Calculated properties

cubic vanadium monoxide, same cell size and shape as VN by DFT (LDA) -> average nearest-neighbor distance 2.024 Å, ⟨dNN⟩ (O site, 6-fold coordination) 2.024 Å
Sr2ScReO6 (Fm-3m), +2.25% (001) biaxial strain, out-of-plane dimension fixed by DFT-PBEsol -> average nearest-neighbor distance 2.141 Å, d_min(O–first shell) 1.932 Å, maximum first-shell bond length around oxygen 2.111 Å
tetragonal perovskite SRO (I4/mcm), +3.6% [100] uniaxial strain, lateral dimensions fixed by DFT-PBEsol -> average nearest-neighbor distance 2.106 Å, d_min(Ru–first shell) 1.978 Å, maximum first-shell bond length around ruthenium 2.006 Å
MgHgSeTe (R3m), -4.5% [1-100] uniaxial strain, lateral dimensions fixed by DFT-PBEsol -> average nearest-neighbor distance 2.629 Å, d_min(Mg–first shell) 2.567 Å, maximum first-shell bond length around magnesium 2.776 Å
InGa6P2Sb5 (R3m), same cell size and shape as InGa6As2Sb5 by DFT-PBEsol -> average nearest-neighbor distance 2.568 Å, ⟨dNN⟩ (P site, 4-fold coordination) 2.512 Å
Cd3PSb (Cmme), on the lattice of Cd3PAs by DFT-PBE -> average nearest-neighbor distance 2.681 Å, ⟨dNN⟩ (Sb site, 6-fold coordination) 2.874 Å
Re2MoO9 (P4/mmm), same cell size and shape as W2MoO9 by DFT-PBE -> average nearest-neighbor distance 1.903 Å, ⟨dNN⟩ (Re site, 6-fold coordination) 1.909 Å
Ge2N2O (Cmc21), -3% (010) biaxial strain, out-of-plane dimension fixed by DFT-PBE -> average nearest-neighbor distance 1.804 Å, d_min(O–first shell) 1.785 Å, maximum first-shell bond length around oxygen 1.785 Å
FeVO3 (R3c), +3% (0001) biaxial strain, out-of-plane dimension fixed by DFT-r2SCAN -> average nearest-neighbor distance 1.995 Å, d_min(Fe–first shell) 2.020 Å, maximum first-shell bond length around iron 2.211 Å
VSnS4, 2D sheet, biaxial strain ε∥ = +2% by DFT-PBEsol -> average nearest-neighbor distance 2.407 Å, height difference Δz between the highest and lowest atoms 2.798 Å, d_min(V–first shell) 2.362 Å, maximum first-shell bond length around vanadium 2.394 Å
NbWS2Se2, 2D sheet, biaxial strain ε∥ = +1.6% by DFT-PBE -> average nearest-neighbor distance 2.484 Å, height difference Δz between the highest and lowest atoms 3.214 Å, d_min(Se–first shell) 2.566 Å, maximum first-shell bond length around selenium 2.631 Å
MoSSe, 2D sheet, uniaxially strained in-plane by +0.8%, normal to a shortest lattice vector by DFT (LDA) -> average nearest-neighbor distance 2.425 Å, height difference Δz between the highest and lowest atoms 3.209 Å, d_min(Se–first shell) 2.501 Å, maximum first-shell bond length around selenium 2.507 Å, in-plane strain perpendicular to the loading direction -0.172 %
Li2AgAl (F-43m), same cell size and shape as Li2AgIn by DFT-PBEsol -> average nearest-neighbor distance 2.806 Å, ⟨dNN⟩ (Al site, 8-fold coordination) 2.806 Å
Mo3VS7Se (Cm), sheared by +1.12% between the [001] and [010] axes by PBE+D3(BJ) -> average nearest-neighbor distance 2.380 Å, d_min(Mo–first shell) 2.385 Å, maximum first-shell bond length around molybdenum 2.515 Å
IrCu3 (Cmmm), on the lattice of NiCu3 by DFT-PBEsol -> average nearest-neighbor distance 2.373 Å, ⟨dNN⟩ (Ir site, 14-fold coordination) 2.648 Å
Sc4InN5 (Immm), +3% (001) biaxial strain, out-of-plane dimension fixed by DFT-r2SCAN -> average nearest-neighbor distance 2.281 Å, d_min(N–first shell) 2.253 Å, maximum first-shell bond length around nitrogen 2.360 Å
WSTe, 2D sheet, biaxial strain ε∥ = -1% by DFT-PBE -> average nearest-neighbor distance 2.531 Å, height difference Δz between the highest and lowest atoms 3.420 Å, d_min(W–first shell) 2.436 Å, maximum first-shell bond length around tungsten 2.723 Å
Pt3TeSe5 (P3m1), +2.4% (0001) biaxial strain, out-of-plane dimension fixed by r²SCAN+D3(BJ) -> average nearest-neighbor distance 2.570 Å, d_min(Pt–first shell) 2.554 Å, maximum first-shell bond length around platinum 2.639 Å
Ni2HfMnO6 (R3), same cell size and shape as Ni2HfTiO6 by DFT-PBE -> average nearest-neighbor distance 1.989 Å, ⟨dNN⟩ (Mn site, 6-fold coordination) 1.961 Å
YbGePCl (R3m), same cell size and shape as YbGeAsCl by rev-vdW-DF2 -> average nearest-neighbor distance 2.647 Å, ⟨dNN⟩ (P site, 6-fold coordination) 2.734 Å
Nb5S8, 2D sheet, biaxial strain ε∥ = +0.8% by DFT-PBE -> average nearest-neighbor distance 2.480 Å, height difference Δz between the highest and lowest atoms 9.556 Å, d_min(Nb–first shell) 2.460 Å, maximum first-shell bond length around niobium 2.538 Å
WMo3S8 (Imm2), +3% (010) biaxial strain, out-of-plane dimension fixed by PBE+D3(BJ) -> average nearest-neighbor distance 2.422 Å, d_min(Mo–first shell) 2.422 Å, maximum first-shell bond length around molybdenum 2.431 Å
Ba2LaCu2TlO7 (Pmm2), +1% [001] uniaxial strain, lateral dimensions fixed by DFT-r2SCAN -> average nearest-neighbor distance 2.176 Å, d_min(Ba–first shell) 2.622 Å, maximum first-shell bond length around barium 2.950 Å
Tl3ClBr2 (P-6m2), sheared by +1.12% between the [0001] and [1-100] axes by DFT-PBEsol -> average nearest-neighbor distance 3.203 Å, d_min(Cl–first shell) 3.151 Å, maximum first-shell bond length around chlorine 3.187 Å